## Si(111) with a monolayer of H (one on each outermost Si atom), etch step (*Si)3Si• + BCl3(g) → (*Si)3SiCl + BCl2(g) (the dangling bond taking Cl from BCl3), 1.15 nm² surface cell
r²SCAN+rVV10 results
zero-point correction to the transition-state energy (relative to the separated reactants): -0.03 eV
zero-point correction to the reaction energy (from the separated reactants to the separated products): -0.04 eV

## methylated amorphous SiO<sub>2</sub> with 2.8 Si-CH<sub>3</sub>/nm² and 1.4 OH/nm² (model of SiOCH), reaction O-H* + RuCp2 → O-Ru(C5H5)* + CpH (RuCp2 = bis(cyclopentadienyl)ruthenium), 1.45 nm² supercell
r²SCAN+rVV10 results
remark: one patch of a glass that a learned potential made; the slab may have a lower form
zero-point correction to the transition-state energy (relative to the separated reactants): -0.11 eV

## amorphous Ta2O5, reaction Ta-O + H2 → Ta-H + H-O of one molecule with one Ta-O bond, at one 1.95 Å bond picked as typical, with the attacked Ta bonded to 6 O, and the leaving O to 2 Ta at an angle of 145° to the bond
r²SCAN+rVV10 results
remark: a learned potential made the glass; other bonds change too; reducing the cations instead may be far more favourable; the attacked bond doesn't fully break; a higher saddle may lie on the way; the search may have missed a lower form
zero-point correction to the transition-state energy (relative to the free gas and the empty glass): 0.14 eV

## amorphous SiOCN with 11% H (modelled as Si40O40N18C10H14), reaction Si-O + H2 → Si-H + H-O of one molecule with one Si-O bond, at one 1.62 Å bond picked as typical, with the attacked Si bonded to 3 O and 1 N, and the leaving O to 2 Si at an angle of 120° to the bond
r²SCAN+rVV10 results
remark: the glass is a bond-switching model; the attacked bond doesn't fully break
zero-point correction to the transition-state energy (relative to the free gas and the empty glass): 0.14 eV
zero-point correction to the reaction energy (from the free gas and the empty glass): 0.28 eV

## amorphous SiBCN with 8% H (modelled as Si28B24N54C8H10), reaction Si-C + H2O → Si-OH + H-C of one molecule with one Si-C bond, at one 2.01 Å bond picked as typical, with the attacked Si bonded to 2 N and 2 C, and the leaving C to 4 Si at angles of 91°, 115° and 117° to the bond
r²SCAN+rVV10 results
remark: the glass is a bond-switching model; this glass's gap and easiest reactions may be those of defects; rough, as the saddle's unstable mode wasn't resolved
zero-point correction to the transition-state energy (relative to the free gas and the empty glass): 0.10 eV

## organosilica glass (SiCOH) with Si:CH3 = 3:1 (model composition Si<sub>30</sub>C<sub>10</sub>O<sub>55</sub>H<sub>30</sub>), reaction Si-O + H2O → Si-OH + H-O of one molecule with one Si-O bond, one representative site, d(Si–O) = 1.6 Å, ∠Si–O–Si = 164°, attacked Si bound to 4 O, leaving O to 2 Si
r²SCAN+rVV10 results
remark: the glass is a bond-switching model; a higher saddle may lie on the way
zero-point correction to the transition-state energy (relative to the free gas and the empty glass): 0.06 eV